Calculated properties

1. CsFeMo2O8 in P-3m1: SCAN calculated band gap Eg 1.83 eV
2. NiCuAl2 in P4/mmm, -4.5% (110) biaxial strain: PBE+D2 electronic DOS in a window of about ±0.2 eV centered on the Fermi energy 0.245 states/eV per atom, average band velocity magnitude at EF 8.725 10⁵ m/s
3. BaGaGeH in P3m1: r²SCAN calculated band gap Eg 0.49 eV
4. InGa2AlSe6 in R3, under uniaxial strain of -2% in the [0001] direction: LDA average volume per atom 21.3 Å3/atom
5. ZrMo3S8 in Pmm2, -1.2% (010) biaxial strain: GFN1-xTB (tight binding) (remark: doubtful: it relaxed to a cell whose proportions differ from the given one's by over 8%) average volume per atom 18.3 Å3/atom
6. C15 CaPd2, under 12 GPa pressure: r²SCAN average volume per atom 17.2 Å3/atom
7. B2AsSb in P3m1, -0.8% (0001) biaxial strain: PET-OMAD-S (machine-learned potential) (remark: without LO-TO splitting) maximum zone-center phonon frequency (no LO-TO splitting) 656 cm⁻¹
8. TaMo2N3 in P-6m2: GGA-PBEsol E_form -0.80 eV/atom
9. Pb4C3Ge in P-4m2, +1% (001) biaxial strain: r²SCAN (remark: doubtful) strain energy per atom 1.357 meV per atom
10. Sn2PbSi in R3m: GGA-PBE ρ 5.847 g cm⁻³, mean NN distance 2.754 angstrom, length of lattice vector a 4.529 angstrom, length of lattice vector c 22.67 angstrom, Pb-site bond length averaged over the 4 nearest neighbours 2.830 angstrom
11. Na2CdSnO4 in I-4m2, under 3 GPa pressure: PET-OMat-S (machine-learned potential) average volume per atom 12.5 Å3/atom
12. RbF, sheet, on the lattice of CsF: GGA-PBEsol CBM depth below vacuum 0.87 eV
13. Rb2K4Mn2O5 in P4_2/mnm: PBE+U E_form -1.52 eV/atom
14. KCoO2 in I-4: PBEsol+U (remark: doubtful) directionally averaged hole effective mass (harmonic mean) 3.784 m0
15. ZrTiCN in P4/mmm: MACE-MPA-0 (machine-learned potential) bulk modulus B0 252 GPa
16. Au3InPd4 in P-3m1: GGA-PBEsol ρ 12.47 g cm⁻³, mean NN distance 2.663 angstrom, length of lattice vector a 3.969 angstrom, length of lattice vector c 22.09 angstrom, avg. 1NN shell distance (Pd site) 2.767 angstrom
17. Mn7FeNi8 in Fmmm: r²SCAN+rVV10 (remark: doubtful: it includes the strain energy of another functional's geometry) E_form -0.27 eV/atom
18. SnSi in Pmma, Pmm2 ordering, 50% unlike pairs: GGA-PBE length of lattice vector a 4.295 angstrom, lattice parameter b 4.211 angstrom, length of lattice vector c 6.125 angstrom, ρ 4.401 g cm⁻³, mean NN distance 2.541 angstrom
19. ZrMoC2 in P4/mmm, -0.75% (001) biaxial strain: MS2 electronic DOS in a window of about ±0.2 eV centered on the Fermi energy 0.411 states/eV per atom, average band velocity magnitude at EF 6.400 10⁵ m/s
20. Sr2TiSnO6 in I4/m: GGA-PBEsol average volume per atom 12.5 Å3/atom
21. MgMnSe2 in I4_1/amd: GGA-PBE ρ 4.810 g cm⁻³, mean NN distance 2.723 angstrom, length of lattice vector a 7.733 angstrom, length of lattice vector c 10.96 angstrom, Mg-site bond length averaged over the 6 nearest neighbours 2.752 angstrom
22. 2H-SnS2 in P-3m1, -3% strain along [11-20], no Poisson relaxation: PBE+rVV10L calculated band gap Eg 1.24 eV; vs expt.: unstrained SnS2 (P-3m1): band gap = 2.17 eV
23. AlGa2N3 in Cc, under uniaxial strain of -1.5% in the [100] direction: GGA-PBEsol average volume per atom 11.0 Å3/atom
24. PtNiSi in I-4m2: GGA-PBEsol average volume per atom 13.7 Å3/atom